First-principles data

With r2SCAN+rVV10, we obtain for Ba3ScTe5 (P63/mcm) an E_f of -1.8 eV per atom.

With DFT (r2SCAN), we obtain for a random alloy of Ga1.5As0.5O3 (C2/m) (remark: The cell didn't keep the structure that is given, since its atoms moved up to 1.1 Å from their sites, so its values are those of a distorted form) an E_f of -1.8 eV per atom.

With DFT (r2SCAN), we obtain for orthorhombic BaSr2O3 (Immm, no. 71) an E_f of -2.9 eV per atom.

Calculations on a random substitutional alloy of Fe3B0.75C0.25 (Pnma, no. 62) with DFT (r2SCAN) yield an E_f of -0.1 eV per atom.

Calculations on trigonal Zr3IBr7 (P3m1, no. 156) with r2SCAN+rVV10 yield an E_f of -1.5 eV per atom.

Calculations on NaCl-type HgSe with DFT (r2SCAN) yield an E_f of -0.1 eV per atom. Measurements on HgSe (F-43m) find a formation enthalpy of -59.5 kJ/mol (298 K).

Calculations on a random substitutional alloy of CoxRh1−xAl (x = 0.733) (Pm-3m, no. 221) with DFT (r2SCAN) yield an E_f of -0.7 eV per atom.

Calculations on a random substitutional alloy of Al2.5Ni1.5C3 (R-3m, no. 166) with DFT (r2SCAN) yield an E_f of 0.3 eV per atom.

With DFT (r2SCAN), we obtain for monoclinic Ta2O5 (C2, no. 5) an E_f of -2.7 eV per atom. In experiments on Ta2O5 (phase not stated), the formation enthalpy is -488.8 kcal/mol (298 K, combustion calorimetry).

Calculations on trigonal Ca2N (P-3m1, no. 164) with r2SCAN+rVV10 yield an E_f of -0.9 eV per atom.

Calculations on a random substitutional alloy of TixZr1−xS2 (x = 0.744) (P-3m1, no. 164) with r2SCAN+rVV10 yield an E_f of -1.6 eV per atom.

With DFT (r2SCAN), we obtain for a random alloy of Ca2Sr2IrO6 (R-3c) an E_f of -2.5 eV per atom.

Calculations on a random substitutional alloy of Mn1.25V3.75SiB2 (I4/mcm, no. 140) with DFT (r2SCAN) yield an E_f of -0.6 eV per atom.

With DFT (r2SCAN), we obtain for a random substitutional alloy of Cu3As0.875Sb0.125Se4 (I-42m, no. 121) an E_f of -0.2 eV per atom.

With DFT (r2SCAN), we obtain for a random substitutional alloy of BaxCa1−xZn2Si2 (x = 0.75) (I4/mmm, no. 139) an E_f of -0.3 eV per atom.

With r2SCAN+rVV10, we obtain for a random alloy of Bi2Te2.267Se0.733 (R-3m) an E_f of -0.3 eV per atom.

With DFT (r2SCAN), we obtain for TiSnO4 (Cmmm) an E_f of -2.6 eV per atom.

With DFT (r2SCAN), we obtain for orthorhombic HfP2 (Pnma, no. 62) an E_f of -1.0 eV per atom.

With DFT (r2SCAN), we obtain for tetragonal TaVO5 (P4/n, no. 85) an E_f of -2.8 eV per atom.

Calculations on monoclinic Ni3Se4 with DFT (r2SCAN) yield an E_f of -0.3 eV per atom.

With DFT (r2SCAN), we obtain for a random substitutional alloy of TixCr1−xRh3 (x = 0.75) (Pm-3m, no. 221) an E_f of -0.5 eV per atom.

Calculations on tetragonal Ba3CrO5 (I4/mcm, no. 140) with r2SCAN+U yield an E_f of -2.8 eV per atom.

With DFT (r2SCAN), we obtain for a random substitutional alloy of Cu3V1.5As0.5O8 (P-1, no. 2) an E_f of -1.6 eV per atom.

Calculations on β-FeP4 (C2/c, no. 15) with DFT (r2SCAN) yield an E_f of -0.4 eV per atom.

Calculations on a random substitutional alloy of FexZr1−xPt3 (x = 0.75) (Pm-3m, no. 221) with DFT (r2SCAN) yield an E_f of -0.5 eV per atom.

Calculations on tetragonal AgIn3As2Te2 (P-4m2, no. 115) with r2SCAN+rVV10 yield an E_f of -0.3 eV per atom.

Calculations on tetragonal CoMnTe2 (P-4m2, no. 115) with r2SCAN+rVV10 yield an E_f of -0.2 eV per atom.

With r2SCAN+rVV10, we obtain for a random substitutional alloy of Ba2.25Sr0.75GeO (Pnma, no. 62) an E_f of -1.6 eV per atom.

With DFT (r2SCAN), we obtain for a random alloy of Pt0.5Pd0.5Ge (Pnma) an E_f of -0.5 eV per atom.

Calculations on a random alloy of Ag1.875Cu1.125PS4 (Pmn21) with DFT (r2SCAN) yield an E_f of -0.3 eV per atom.

Calculations on Sr3Pt2In2 (Pbcm) with DFT (r2SCAN) yield an E_f of -0.8 eV per atom.

With r2SCAN+rVV10, we obtain for monoclinic Sr2MgI6 (C2/m, no. 12) an E_f of -1.7 eV per atom.